Computed values

Calculations on SiCH3 adsorbed on Mo(110) precovered with 12.5 C per nm² (1.12 nm² cell) with rev-vdW-DF2 (remark: the surface itself rearranges; the layer rearranges into a lower form than its reference; the layer has a lower arrangement that the search missed; may include a further rebuilding of the surface) yield a d(C_ads–Mo_surf), shortest of 2.57 Å, a d(H_ads–Mo_surf), shortest of 2.17 Å, a d(Si_ads–Mo_surf), shortest of 2.43 Å, a longest C-H bond length in the adsorbate of 1.13 Å and a d(C–Si) in the adsorbate of 1.94 Å.